Computed values

A surface Mo atom (bonded to O and 10 Mo, and to 2 O of the adsorbate; 1.0 Å below the adsorbate-free surface's top heavy atom) beside reacted 2,2,6,6-tetramethyl-3,5-heptanedione (enol) (split into C11H19O2 (on Mo) and H (on O)) on Mo(110), with half a layer of O in threefold hollows (2×1) (coverage 0.55 per nm²) was studied in r2SCAN ΔSCF on r2SCAN+rVV10 geometries (remark: its lab check passed, but had no case like this; other products may be lower), where its BE(Mo 3d5/2) relative to the Fermi edge with single-line experimental calibration equals 228.41 eV, its Mo 3d5/2 chemical shift referenced to the substrate's own Mo 3d5/2 line equals 0.51 eV, its Mo 3d5/2 core-level shift excluding final-state screening, relative to the same line of the substrate equals 0.62 eV and its final-state term of ΔE_B(Mo 3d5/2) relative to the substrate peak equals -0.11 eV.